Calculated properties

With r²SCAN, we obtain for an O atom (bonded to 3 In at 2.12 to 2.15 Å) in amorphous InGaZnO4 of low density (5.24 g/cm³) (defect-free, quenched sample 8) (remark: such values missed their lab check; a learned potential made the glass; the sign means little, as η is near 1) a ¹⁷O quadrupolar coupling constant C_Q of 2.26 MHz and an EFG tensor asymmetry of 0.97.